* Cs2BaCl4 (I4/mmm, No. 139): PBEsol+D3(BJ) V/N 41 Å³ per atom
* copper indium telluride (I-42d, No. 122), uniaxial ε_[100] = -3%, ε_⊥ = 0: PBEsol (remark: doubtful: the gap is so narrow that the bands may be crossed or inverted) theoretical E_g 0.1 eV; vs observed: unstrained CuInTe2 (chalcopyrite, I-42d): band gap 0.95 eV (298 K)
* BaAlGaB2O7 (R3), +1.2% uniaxial strain along [11-20]: r²SCAN min. optical phonon freq. at Γ (imag. as negative) 33.78 cm⁻¹, average electronic part of the relative permittivity 2.486, n_avg (long-wavelength limit, mean over directions) 1.577
* Pt4AgTi4Cu (Pmm2): r²SCAN volumetric mass density 12.45 g/cm3, ⟨d_NN⟩ 2.729 Å, a-axis length 2.783 Å, cell length b 3.780 Å, unit-cell edge length c 14.49 Å, average bond length from Cu to its 12 closest atoms 2.725 Å
* CuMn2InS4 (I-42m): HSE06 min. optical phonon freq. at Γ (imag. as negative) 77.08 cm⁻¹
* ZrSc (Pmma, No. 51), superlattice, 1/1 stacking: HISS theoretical E_g 0.0 eV
* K2NaZnF6 (Fm-3m): SevenNet-0 (machine-learned potential) min. optical phonon freq. at Γ (imag. as negative) -58.76 cm⁻¹
* Cr2WRh9 (P-3m1): r²SCAN DOS within ~0.4 eV of E_F 0.891 states/eV per atom, spin polarisation of the electronic states near the Fermi level 29.34 %, max. atomic spin moment m_s 2.845 Bohr magnetons
* Cs2AgAuTiS4 (C222, No. 21), 2 GPa: PBEsol (remark: without LO-TO splitting) top zone-centre optical mode 409 cm⁻¹
* NiCuTe (F-43m): r²SCAN (remark: without LO-TO splitting) top zone-centre optical mode 217 cm⁻¹
* Ga2AlP2As (Cm), +1.6% uniaxial strain along [100]: DD-PBE0 theoretical E_g^dir 1.889 eV
* RuGa2Al6 (P-62m, No. 189): PET-OMat-S (machine-learned potential) V/N 16 Å³ per atom
* Al2In2PAsSb2 (Fmm2), +2% uniaxial strain along [100], other dimensions held: HSE06 theoretical E_g^dir 0.911 eV, E(ε) − E(0) 3.684 meV per atom, σ (uniaxial, tension positive) 2.081 GPa
* Ta3As (Pm-3n, No. 223): PBEsol Voigt-Reuss-Hill Poisson ratio ν_VRH 0.301, speed of sound (longitudinal, polycrystalline) 4.637 km s⁻¹, polycrystalline shear wave velocity 2.473 km s⁻¹, elastic Debye temperature θ_D 322.5 K
* tantalum carbide (P-62m, No. 189), lattice fixed to that of TaN: PET-OMat-S (machine-learned potential) (remark: without LO-TO splitting) top zone-centre optical mode 815 cm⁻¹
* Sr2La2O2S3 (C2/m, No. 12): HSE06 theoretical E_g^dir 3.364 eV